First-principles data

According to RPBE//rev-vdW-DF2, Ru(CH2CHCHCH2)(PhEt) adsorbed on Ru(0001) precovered with 0.6 PhEt per nm² (1.59 nm² cell, PhEt: ethylbenzene) (remark: the same calculation in rev-vdW-DF2 missed its lab check on clean surfaces; a bond is so stretched that an adsorbate may be little more than its pieces) has an adsorption energy E_ads (negative = bound) of -0.29 eV and a change in adsorption energy relative to the clean surface (positive = weaker binding) of 0.45 eV.
According to RPBE//rev-vdW-DF2, SiH(CH3)3 adsorbed on Mo(110) with an Cl precoverage of 8.0 nm⁻² (surface cell area 1.12 nm²) (remark: the same calculation in rev-vdW-DF2 missed its lab check on clean surfaces) has an adsorption energy E_ads (negative = bound) of 0.26 eV.
According to r²SCAN+rVV10//rev-vdW-DF2, (CH3)3CNH2(ads) on Ir(111) (1.9 CH3C5H4/nm² preadsorbed) (surface cell area 1.61 nm²) (remark: the same calculation in rev-vdW-DF2 missed its lab check on clean surfaces) has an adsorption energy E_ads (negative = bound) of -1.52 eV.
According to RPBE-D3//r²SCAN+rVV10, AlMe2(OiPr) adsorbed on Si(111), with one Cl on each top Si atom (intact molecule, surface coverage 0.87 nm^-2) (remark: not checked against measurements; counts from the monomer, though the vapour can be largely dimers; at best metastable, as a reacted form is lower in r2SCAN+rVV10) has an adsorption energy (negative if bound) of -0.43 eV.
According to optB88-vdW//rev-vdW-DF2, CH3 adsorbed on Al-terminated RuAl(100) precovered with 6.5 CH3 per nm² (1.07 nm² cell) (remark: the same calculation in rev-vdW-DF2 missed its lab check on clean surfaces; the layer rearranges into a higher form than its reference, and a lower one may exist) has an adsorption energy E_ads (negative = bound) of -1.88 eV and a change in adsorption energy relative to the clean surface (positive = weaker binding) of 0.50 eV.
According to optB88-vdW//rev-vdW-DF2, adsorbed AlCl on Rh(100) (remark: the same calculation in rev-vdW-DF2 missed its lab check) has an adsorption energy E_ads (negative = bound) of -3.72 eV and a formation energy relative to Al(s), HCl(g) and H2(g) of -3.52 eV.
At the optB88-vdW//rev-vdW-DF2 level, Co(iPr-dad)2 adsorbed on Si-terminated CoSi2(111) precovered with 0.7 iPr-dad per nm² (1.49 nm² cell, iPr-dad: 1,4-diisopropyl-1,4-diazabutadiene) (remark: the same calculation in rev-vdW-DF2 missed its lab check on clean surfaces) shows an adsorption energy E_ads (negative = bound) of -1.64 eV and a change in adsorption energy relative to the clean surface (positive = weaker binding) of 0.06 eV.
According to RPBE-D3//r²SCAN+rVV10, WF6 adsorbed on fluorinated monoclinic ZrO2(001), with 7.5 bridging F per nm² (coverage 0.93 per nm², intact) (remark: not checked against measurements) has an adsorption energy (negative if bound) of -0.21 eV.
At the RPBE-D3//r²SCAN+rVV10 level, CF3 adsorbed on bare monoclinic HfO2(-111) (coverage 0.76 per nm², intact) (remark: not checked against measurements) shows an adsorption energy (negative if bound) of -0.81 eV.